Simulation summary

With DFT-r2SCAN, we obtain for orthorhombic Y$_2$O$_2$(CO$_3$) (Cmcm) a bulk modulus B of 139 GPa.
Calculations on the (001) surface of Sm3Sc(HO2)(SeO4)4(OH)3·4H2O (P1) with r²SCAN+rVV10 yield a surface formation energy of 0.29 J m⁻².
With r²SCAN+rVV10, we obtain for triclinic BiSb$_4$(N$_2$)(N$_3$)$_{11}$ (P1) a net spin moment of 0.00 μB/atom.
With DFT-r2SCAN, we obtain for rhombohedral NaZr$_2$TaC$_2$S$_2$ (R$\bar{3}$m) a formation energy per atom of -1.31 eV/atom.
With DFT-HSE06, we obtain for orthorhombic Hf$_2$N$_2$Te (Immm) a calculated direct band gap of 1.64 eV.
Calculations on the monoclinic Lu$_2$Hf$_2$O$_7$ (132) surface (C2/m) with DFT-r2SCAN yield a surface formation energy of 1.29 J m⁻².
Calculations on tetragonal Zr$_8$O$_8$TeSe$_3$S$_4$ (P4mm) with r²SCAN+rVV10 yield a calculated bandgap of 0.91 eV.
With DFT-r2SCAN, we obtain for tetragonal GaAl$_2$Sb$_3$ (I$\bar{4}$m2) a volume of 29.3 A^3/atom.
Calculations on tetragonal Hf$_{31}$WO$_{64}$ (P$\bar{4}$2m) with DFT-r2SCAN (remark: the magnetic order is undecided) yield a largest site-resolved magnetic moment of 0.93 Bohr magnetons and a magnetic polarization J of 0.02 T.
With DFT-r2SCAN, we obtain for cubic HoIr (Pm$\bar{3}$m) (remark: 4f moments left out; the magnetic order is undecided) a net spin moment of 0.00 μB/atom.
Calculations on triclinic LaSbI$_6$ (P1) with DFT-r2SCAN yield a volume of 43.4 A^3/atom.
With r²SCAN+rVV10, we obtain for rhombohedral CaGaSbO (R3m) a net spin moment of 0.00 μB/atom.
Calculations on the orthorhombic Y$_2$Te$_3$O$_{12}$ (100) surface (Pbcn) with DFT-r2SCAN yield a surface formation energy of 0.43 J m⁻².
Calculations on orthorhombic Sc$_3$TaO$_7$ (Cmcm) with DFT-r2SCAN yield a D$_{calc}$ of 5.64 g/cm³ and an E$_{coh}$ of 7.17 eV/atom.
With r²SCAN+rVV10, we obtain for the monoclinic LaBiOS$_2$ (001) surface an ionization potential (IP) of 5.37 eV.
Calculations on the NbO-type WN (100) surface with DFT-r2SCAN (remark: on the WN2 side of (100), O next to W, H to N and W) yield a r²SCAN barrier height ΔE‡ for dissociating adsorbed H$_2$O of 0.50 eV and a r2SCAN transition-state energy for H$_2$O dissociation of -0.48 eV.
Calculations on triclinic LiC$_{32}$O$_4$N$_2$H$_{33}$ (P1) with r²SCAN+D4 yield a volume of 8.5 A^3/atom.
With DFT-r2SCAN, we obtain for orthorhombic Na$_3$AlO$_2$(O$_2$) (Imma) a formation energy per atom of -1.79 eV/atom.
Calculations on CoHPO3·H2O (P1) with r²SCAN+U+rVV10 yield a largest site-resolved magnetic moment of 2.53 Bohr magnetons, a magnetic polarization J of 0.00 T and an energy of the lowest non-ferromagnetic order relative to the ferromagnetic state of -1 meV per magnetic atom.
Calculations on tetragonal ScZr$_2$S (P4$_2$/n) with DFT-r2SCAN yield a G-modulus of 60 GPa and a Young's modulus of 153 GPa.
With r²SCAN+rVV10, we obtain for the monoclinic LiSr$_3$AlSb$_2$Se$_2$ (113) surface (P2/m) a surface formation energy of 0.58 J m⁻².
Calculations on La3Bi5O12 (I-43m) with HSE06 with spin-orbit coupling yield a calculated bandgap of 3.82 eV.
Calculations on the (010) surface of Sc2SiTe (Cmcm) with DFT-r2SCAN yield an E$_{vac}$ − E$_F$ of 3.81 eV.
Calculations on rock-salt TaC (Fm$\bar{3}$m) with RPA on RPBE's orbitals, for r²SCAN's lowest face yield an E$_{surf}$ (RPA) of 2.06 J m⁻².
Calculations on Zr5Se8 (Cm) with r²SCAN+rVV10 yield a formation energy per atom of -1.52 eV/atom.
With DFT-r2SCAN, we obtain for Li2ZnMo2O8 (R3) a calculated bandgap of 4.54 eV.
With r²SCAN+rVV10, we obtain for the (010) surface of AgCuGaBS4 (Pc) an ionization potential (IP) of 5.77 eV.
Calculations on rhombohedral GaSn$_4$Bi (R$\bar{3}$m) (non-spin-polarized) with DFT-r2SCAN yield a formation energy per atom of 0.06 eV/atom.
With DFT-r2SCAN, we obtain for rhombohedral NaScS$_2$ (R$\bar{3}$m) an electronic dielectric permittivity ε$_{el}$ (r2SCAN meta-GGA) of 5.50.
With DFT-r2SCAN, we obtain for Li2Ba2Mg2Al2GeSiN8 (C2) a D$_{calc}$ of 4.41 g/cm³, a ΔE vs. competing phases of 31 meV/atom and an E$_{coh}$ of 4.66 eV/atom.
Calculations on the hexagonal AlTa$_3$N$_4$ (10$\bar{1}$3) surface (P6$_3$/mmc) with DFT-PBEsol yield a surface formation energy of 2.82 J m⁻².
Calculations on cubic LiPd$_2$Al (Fm$\bar{3}$m) with DFT-r2SCAN yield a D$_{calc}$ of 7.65 g/cm³, a ΔE vs. competing phases of -40 meV/atom, an E$_{coh}$ of 4.15 eV/atom and a N(E$_F$) of 0.42 per eV per atom.